## α-cristobalite SiO2(101) with 4.9 single silanols per nm², band of the bend of OH bonded to Hf and Si (one mode per cell) at the reacting site before the step O-HfCl3* + iPrOH → O-HfCl2(OiPr)* + HCl (earlier: HfCl4 binds at O-H and loses Cl as HCl), 1.6 nm² cell
rev-vdW-DF2 results
remark: such values missed their lab check in r2SCAN+rVV10
ω_harm: 1118 cm-1